Calculated properties

NH2/NH-terminated β-Si3N4(0001) (6.0 and 6.0 nm⁻², respectively), reaction N-H* + SiMe(OMe)3 → N-SiMe(OMe)2* + MeOH (first ligand exchange), calculated in a cell of 1.50 square nanometers by HSE06-D3(BJ)//r²SCAN+rVV10 with a CCSD(T) cluster correction (remark: r2SCAN+rVV10 missed its lab check on barriers; a higher saddle may lie on the way) -> E(TS) − E(adsorbed reactants) 1.28 eV, TS energy relative to isolated reactants 0.59 eV, activation barrier for the reverse reaction, starting from the adsorbed products 0.84 eV, overall energy barrier including desorption (largest rise from any state to a subsequent one) 1.28 eV
hydroxylated MgO(111), bridging OH density 13.1/nm², band of the O-H stretch of weakly hydrogen-bonded OH bonded to three Mg (2 modes per cell) at the reacting site after the step O-H* + Hf(NMe2)4 → O-Hf(NMe2)3* + HNMe2, cell covering 0.9 square nanometres by rev-vdW-DF2 (remark: the product may have lower forms) -> average length of the stretching bonds 0.965 angstrom
gas-phase dissociative ionization e⁻ + Sn(NMe2)2 → Sn(NMe2)⁺ + NMe2 + 2 e⁻ by CCSD(T)//ωB97X-D3(BJ) (remark: not checked against measurements) -> thermochemical threshold at 0 K 8.93 eV
defect complex of an oxygen vacancy and an added sulfur atom near the a-Al2O3/a-InGaZnO4 heterointerface, depth in a-InGaZnO4 = 0.7 Å, relative to interface 2 by HSE06 (remark: one site in one model; the glass itself may hold the carrier; the passivant doesn't stay bonded at the defect; includes a wider rearrangement of the stack; an unsure charge correction; its depth differs with its charge; this method missed its lab check) -> defect level (+6/0) above EV of a-InGaZnO4 2.31 eV
a-InGaZnO4, O atom (bonded to 2 In and 2 Zn; 2.29 Å from the defect) at an O vacancy (charge +2; the missing O was bonded to 4 Zn; nearest metals Zn at 2.3 Å, Zn at 2.4 Å, Zn at 2.4 Å, Zn at 3.3 Å and Zn at 3.4 Å) by r2SCAN (remark: such values missed their lab check; a learned potential made the glass) -> ¹⁷O quadrupolar coupling constant C_Q -3.36 MHz, asymmetry parameter η of the electric field gradient tensor 0.61
gaseous SbMe2(OSiMe3), name: dimethyl(trimethylsiloxo)antimony by PBE0-D3(BJ)//ωB97X-D3(BJ) (remark: not checked against measurements; the ion is at best metastable) -> adiabatic electron affinity Eea 0.00 eV, E(neutral) − E(anion) at the anion's equilibrium geometry 1.23 eV
Y2O3(111) (bixbyite, clean surface), O atom (in C5H7O2; bonded to C, and to Y of the surface) of reacted acetylacetone (enol) (split into C5H7O2 (on Y) and H (on O)), coverage = 0.52/nm2 by PBEsol ΔSCF on r²SCAN+rVV10 geometries (remark: not checked against measurements; other products may be lower) -> O 1s XPS chemical shift from O bound to C in gas-phase acetylacetone (Hacac) -0.71 eV
normal Al–O bond near the Al2O3/Ge interface on the (001) face, 0.9 Å into the amorphous Al2O3 from interface 1, the upper (001) face of Ge against Al2O3, total charge 0, reaction: Al-O + H2O → Al-OH + H-O by HISS (remark: one path at one site in one model; an end point may not be fully relaxed; the end is hardly a minimum; the path dips below its start; not checked against measurements) -> total-energy change from initial to final state 0.40 eV
homogeneous gas-phase protolytic reaction between ReF6 and HCl producing ReClF5 and HF by transition-state theory with Eckart tunneling on PBE0-D3(BJ)//ωB97X-D3(BJ) (remark: the same calculation in ωB97M-V missed its lab check on rates; strong spin-orbit coupling is left out) -> log10 k_HPL at 100 °C (k in cm³/molecule/s) -26.2, log10 k_HPL at 200 °C (k in cm³/molecule/s) -23.5, log10 k_HPL at 300 °C (k in cm³/molecule/s) -21.7, log10 k_HPL at 400 °C (k in cm³/molecule/s) -20.4
gaseous TeMe(CF3), name: methyl(trifluoromethyl)tellurium by binary-encounter-Bethe (BEB) theory on G0W0 levels//ωB97X-D3(BJ) (remark: not checked against measurements) -> total electron-impact ionization cross section Q_ion(70 eV) 12.6 Å², total electron-impact ionization cross section Q_ion(100 eV) 12.6 Å², total electron-impact ionization cross section Q_ion(200 eV) 10.5 Å², total electron-impact ionization cross section Q_ion(500 eV) 6.42 Å², total electron-impact ionization cross section Q_ion(1000 eV) 3.97 Å²
wurtzite zinc oxide, Cu_Zn-Na_Zn, charge -1, spin 1/2, about Cs symmetry, nucleus: Cu with 4 O at 1.86 to 2.00 Å, part of the defect and with the most spin by DD-PBE0 on HSE06 geometries (remark: transition-metal guests' couplings missed their lab check; the orbital term is left out, and may be large) -> anisotropic part (A∥ − A_iso)/2 of the ⁶³Cu hyperfine interaction 247 MHz
a bilayer of WSiGeN4 (N-Ge-N-W-N-Si-N from the bottom) on MoSi2N4 midway between AbBcBbA BcCaCcB and AbBcBbA CaAbAaC stacking, sites lettered from the bottom, anions in capitals, strained to a common lattice by HSE06-D3(BJ) on r²SCAN+rVV10 geometries (remark: not checked against measurements) -> electrostatic potential step Δφ across the slab (vacuum above minus below) 576.0 mV